DFT results

compound  system  functional  remark  O 1s BE (vs. E_vac of the adsorbate-free surface, one-point calibration to experiment) [eV]  oxygen 1s core-electron binding energy shift (ΔCEBE) from the same level in the substrate [eV]
α-cristobalite SiO2(101) slab with single (Q3) silanols at a coverage of 4.9 nm⁻²  O atom (in a molecule with no bond to the surface; bonded to C and Si; accepting an H bond from O; one of 3 alike) of intact adsorbed SiPh(OMe)3, 0.61 nm⁻² coverage  PBEsol ΔSCF on r²SCAN+rVV10 geometries  its lab check passed, but had no case like this  538.65  0.71